DFT results

tetragonal IrPtSn4 (P4/mmm), (101) face, film 14.8 angstroms in thickness
functional: HSEsol
electronic DOS in a window of about ±0.2 eV centered on the Fermi energy: 0.229 states/eV per atom

Hf2NbTe2 (I4/mmm), neutral Hf vacancy, 25-atom cell
functional: r²SCAN+D3(BJ)
electronic DOS in a window of about ±0.4 eV centered on the Fermi energy: 0.511 states/eV per atom

monoclinic Ca2AgGaN (P2_1/m), (010) face, film 5.4 angstroms in thickness
functional: PBEsol
calculated energy band gap: 0.00 eV

orthorhombic PdCu5Zn6 (Cmmm)
functional: r2SCAN
ΔHf: -0.18 eV atom⁻¹

cubic ZrCo4Cu (F-43m), Au on the Cu site (Au_Cu), 1 out of 4
functional: HSE06
electronic DOS in a window of about ±0.4 eV centered on the Fermi energy: 0.406 states/eV per atom
electron spin polarization in an energy window around EF: -12.44 %
net spin magnetic moment per cell: 26.31 Bohr magnetons
maximum site-projected spin moment: 1.998 Bohr magnetons

cubic Sc2RhZn (Fm-3m), (110) face, film 4.6 angstroms in thickness
functional: r²SCAN+rVV10
E_vac − EF: 3.49 eV

monoclinic Sc3GaAl2N6 (Cm)
functional: PBEsol
compression modulus: 162 GPa

tetragonal Ni6SnTe2 (I4mm)
functional: HSE12s
electronic DOS in a window of about ±0.2 eV centered on the Fermi energy: 0.395 states/eV per atom